Calculated properties

rhombohedral PtTe (space group R3m); TM; electronic DOS in a window of about ±0.2 eV centered on the Fermi energy: 0.432 states/eV per atom